compound & symmetry & method & result \\
\hline
ZnFeSiO4·H2O & No. 9 & r2SCAN+U & energy above the ground-state hull 17 meV/atom; density 3.97 g cm⁻³ \\
TiNi2Ru intermetallic & No. 123 & r2SCAN & Ti 3d PDOS at EF (states/eV/Ti atom) 0.37; Ni 3d PDOS at EF (states/eV/Ni atom) 0.47; Ru 4d PDOS at EF (states/eV/Ru atom) 0.98 \\
Ce5Cu19P12 & P31m & r2SCAN & mean atoms-in-molecules (AIM) basin volume for Ce 19.1 Å³; mean atoms-in-molecules (AIM) basin volume for Cu 12.1 Å³; mean atoms-in-molecules (AIM) basin volume for P 18.2 Å³ \\
Ba2MnB6O12 & No. 148 & HSE06 & maximum magnitude of the atomic-sphere moment μ(Mn) 4.33 μB \\
ludwigite-type MgFe2O2(BO3) & - & r2SCAN+U & number of 3d electrons per iron atom in filled states 5.9; VBM-referenced center of mass of the occupied Fe 3d partial DOS -5.12 eV; number of 2p electrons per boron atom in filled states 1.0; VBM-referenced center of mass of the occupied B 2p partial DOS -6.40 eV; number of 2p electrons per oxygen atom in filled states 5.2; VBM-referenced center of mass of the occupied O 2p partial DOS -4.48 eV \\
C8H5FeNO2S & No. 2 & r2SCAN+rVV10 & number of 2p electrons per nitrogen atom in filled states 3.6; VBM-referenced center of mass of the occupied N 2p partial DOS -2.93 eV; number of 1s electrons per hydrogen atom in filled states 0.7; VBM-referenced center of mass of the occupied H 1s partial DOS -6.59 eV; number of 3d electrons per iron atom in filled states 6.7; VBM-referenced center of mass of the occupied Fe 3d partial DOS -1.79 eV \\
fluorite-type HoH2 & - & r2SCAN & number of 5d electrons per holmium atom in filled states 2.1; mean energy of the filled holmium 5d states measured from the Fermi level -3.26 eV; number of 1s electrons per hydrogen atom in filled states 1.2; mean energy of the filled hydrogen 1s states measured from the Fermi level -5.17 eV \\
ThCo2SiC & No. 63 & r2SCAN & resistivity × MFP, worst axis 28.8 ×10⁻¹⁶ Ω m² \\
K2SiTe5 & No. 140 & r2SCAN+rVV10 & ⟨q_Bader⟩(K) 0.80 e; ⟨q_Bader⟩(Si) 0.83 e; ⟨q_Bader⟩(Te) -0.49 e \\
cubic PuAl3 & - & r2SCAN & imaginary part of the interband dielectric function at 3 eV 19; imaginary part of the interband dielectric function at 5 eV 9.9 \\
Cu3Si (copper silicide) & No. 47 & r2SCAN & absorption cross section per unit volume of a small sphere in water from 400 to 700 nm 17 μm²/μm³; absorption cross section per unit volume of a small sphere in water from 700 to 1350 nm 3.1 μm²/μm³ \\
C12H12N2O3S & No. 2 & r2SCAN+rVV10 shifted to the HSE06 gap & n∞ 1.80; ε_inf 3.25; optical constant n at 589 nm 1.88; long-wavelength birefringence 0.242; birefringence at a wavelength of 589 nm 0.313; energy at which direct absorption first reaches 1 per micrometre 2.46 eV \\